DFT results

When Cp adsorbates on Al₃Ti(110) with Al termination (simulation cell of 1.4 nm² in the surface plane) is calculated with rev-vdW-DF2 (remark: the surface itself rearranges), the Φ at 5.7 adsorbates per nm² is 4.51 eV.